Calculated properties

DD-r²SCANH predicts that In3AlP2As2 in Amm2 (uniaxial strain ∥ [001]: +0.5%) has a theoretical min. direct gap of 1.470 eV.